Calculated properties

According to BEEF-vdW, a NbNi2(10-10) slab (P63/mmc, #194) (8.2 Å film) has an electronic density of states near the Fermi level (within about 0.2 eV) of 1.379 states/eV per atom. At the r2SCAN+SOC level, an YAuSi(11-20) slab (P-6m2, #187) (10.7 Å film) shows an electronic density of states near the Fermi level (within about 0.2 eV) of 0.427 states/eV per atom. At the r2SCAN meta-GGA level, SrAgAl2Si (Imm2, #44) shows an electronic density of states near the Fermi level (within about 0.2 eV) of 0.216 states/eV per atom. According to r2SCAN meta-GGA, the (101) surface of Mg5In4Al (P4/mmm) (9.4 Å film) (remark: doubtful) has an electronic density of states near the Fermi level (within about 0.2 eV) of 0.445 states/eV per atom. According to r2SCAN meta-GGA, a VAu8(110) slab (I4/mmm, #139) (12.3 Å film) (remark: not the ground state; doubtful) has an electronic density of states near the Fermi level (within about 0.2 eV) of 0.529 states/eV per atom and a degree of spin polarisation around E_F of 39.92 %. At the r2SCAN+D4 level, an AgAl3(100) slab (P4/nmm, #129) (7.2 Å film) (remark: doubtful) shows an electronic density of states near the Fermi level (within about 0.2 eV) of 0.423 states/eV per atom. According to DFT (PBEsol), BaPt2InSn (P21/m, #11) has an electronic density of states near the Fermi level (within about 0.2 eV) of 0.586 states/eV per atom, a G_VRH of 18.48 GPa, an E_VRH of 51.88 GPa, a Voigt-Reuss-Hill Poisson ratio ν_VRH of 0.404, a polycrystalline P-wave velocity of 3.281 km/s and a transverse sound velocity v_t of the polycrystalline aggregate of 1.318 km/s. At the GAM level, a Cu3Ge(311) slab (Pm-3m, #221) (5.5 Å film) shows an electronic density of states near the Fermi level (within about 0.2 eV) of 0.323 states/eV per atom. According to DFT (PBEsol), WRu2Al (Fm-3m, #225) has an electronic density of states near the Fermi level (within about 0.2 eV) of 1.148 states/eV per atom, an average band velocity magnitude at E_F of 2.444 10⁵ m/s, a G_VRH of 57.16 GPa, an E_VRH of 160.5 GPa, a single-crystal elastic constant C11 of 299.5 GPa and a single-crystal elastic constant C12 of 269.7 GPa. According to HSE06 hybrid DFT, a Ti2ZrMoC4(11-20) slab (R3m, #160) (7.8 Å film) has an electronic density of states near the Fermi level (within about 0.2 eV) of 0.244 states/eV per atom. At the DFT (PBEsol) level, a ZrMnPt2(100) slab (I-4m2, #119) (5.9 Å film) shows an electronic density of states near the Fermi level (within about 0.2 eV) of 0.950 states/eV per atom, a degree of spin polarisation around E_F of -8.91 % and a highest spin moment of any atom of 3.845 μ_B. According to HSE06 hybrid DFT, a TiRh2(010) slab (Pnma, #62) (8.2 Å film) has an electronic density of states near the Fermi level (within about 0.2 eV) of 0.455 states/eV per atom. At the BLYP level, a CoPdSn2(10-10) slab (P-3m1, #164) (6.8 Å film) shows an electronic density of states near the Fermi level (within about 0.2 eV) of 0.666 states/eV per atom. At the N12 level, an YRhSb(110) slab (F-43m, #216) (6.9 Å film) shows an electronic density of states near the Fermi level (within about 0.2 eV) of 0.838 states/eV per atom. At the r2SCAN meta-GGA level, ScHfRhCo (F-43m, #216) shows an electronic density of states near the Fermi level (within about 0.2 eV) of 0.354 states/eV per atom, an average band velocity magnitude at E_F of 5.565 10⁵ m/s, a degree of spin polarisation around E_F of 66.64 % and a highest spin moment of any atom of 1.439 μ_B. According to DFT (PBEsol), a Zr6CuAs2(10-10) slab (P-62m, #189) (19.2 Å film) has an electronic density of states near the Fermi level (within about 0.2 eV) of 1.009 states/eV per atom. According to DFT-LDA, a (11-20) slab of Co2NiSi3 (about 8 Å thick ({110} on the underlying cubic axes), with Mn for the outermost Co) has an electronic density of states near the Fermi level (within about 0.2 eV) of 0.644 states/eV per atom. According to r2SCAN meta-GGA, a TaMo2(110) slab (P4/mmm, #123) (9.0 Å film) (remark: doubtful) has an electronic density of states near the Fermi level (within about 0.2 eV) of 0.700 states/eV per atom. At the DFT-LDA level, a sheet of V2MoTe6 (C2/m) (2 layers) (remark: doubtful) shows an electronic density of states near the Fermi level (within about 0.2 eV) of 0.418 states/eV per atom. According to DFT (PBEsol), a SrPd2Sb(100) slab (Pnma, #62) (11.6 Å film) has an electronic density of states near the Fermi level (within about 0.2 eV) of 0.564 states/eV per atom. At the r2SCAN+rVV10 level, the (101) surface of NiAuIn4 (P4/mmm) (11.0 Å film) shows an electronic density of states near the Fermi level (within about 0.2 eV) of 0.534 states/eV per atom. At the DFT (PBEsol) level, the (11-20) surface of MgHf4InN2 (P-6m2) (8.0 Å film) shows an electronic density of states near the Fermi level (within about 0.2 eV) of 0.651 states/eV per atom. According to DFT (PBEsol), a V3W2Al(110) slab (P4/mmm, #123) (8.8 Å film) has an electronic density of states near the Fermi level (within about 0.2 eV) of 0.935 states/eV per atom. At the SG4 level, a (10-10) slab of MgCu3Zn2 (about 11 Å thick, with Pt for the outermost Cu) shows an electronic density of states near the Fermi level (within about 0.2 eV) of 0.331 states/eV per atom. At the DFT (PBEsol) level, a FeCoPt2(010) slab (Cm, #8) (5.4 Å film) shows an electronic density of states near the Fermi level (within about 0.2 eV) of 1.038 states/eV per atom, a degree of spin polarisation around E_F of -61.30 % and a highest spin moment of any atom of 3.103 μ_B. At the HSE06 hybrid DFT level, a HfNbPd(100) slab (P4/nmm, #129) (8.5 Å film) shows an electronic density of states near the Fermi level (within about 0.2 eV) of 0.581 states/eV per atom. According to DFT (PBEsol), a TiPdAl(10-10) slab (P63/mmc, #194) (11.5 Å film) has an electronic density of states near the Fermi level (within about 0.2 eV) of 0.929 states/eV per atom. At the mBEEF level, the (100) surface of CaZrP (P4/nmm) (10.2 Å film) shows an electronic density of states near the Fermi level (within about 0.2 eV) of 0.556 states/eV per atom. At the DFT-LDA level, a (10-10) film of TiCr2 (about 8 Å thick, with Fe for the outermost Cr) shows an electronic density of states near the Fermi level (within about 0.2 eV) of 1.221 states/eV per atom and a highest spin moment of any atom of 0.000 μ_B. According to HSE06 hybrid DFT, the (001) surface of PtAg8 (I4/mmm) (4.0 Å film) (remark: doubtful) has an electronic density of states near the Fermi level (within about 0.2 eV) of 0.234 states/eV per atom. At the DFT (PBEsol) level, a MgTbNi(001) slab (Cmcm, #63) (5.9 Å film) shows an electronic density of states near the Fermi level (within about 0.2 eV) of 3.086 states/eV per atom, a degree of spin polarisation around E_F of -73.57 % and a highest spin moment of any atom of 5.896 μ_B. According to MVS, a Sc8InS4(101) slab (I4/m, #87) (6.9 Å film) has an electronic density of states near the Fermi level (within about 0.2 eV) of 0.736 states/eV per atom.